At the hybrid DFT (HSE06) level, HfZrSe2H4 (Pm) shows a mixing enthalpy with respect to R3m HfSeH2 and R3m ZrSeH2 of -0.574 meV per atom.

According to MACE-MPA-0 (machine-learned potential), Mo substituting for V in VRuGa (I4mm) (1 in 9) has a substitution energy E_sub of 0.62 eV.

At the BEEF-vdW level, the (001) surface plane of MnAu8Cu2 (C2/m) (12.1 Å thick film) (remark: doubtful: it includes the strain energy of another functional's geometry) shows a surface energy of 0.96 J/m².

At the WC level, the Va_Nb^{×} defect (site 1 of 2) in Nb3CN2 (Immm) (30-atom supercell, referenced to the pure elements) (remark: doubtful: it includes the strain energy of another functional's geometry) shows a defect formation enthalpy ΔHf of 1.95 eV.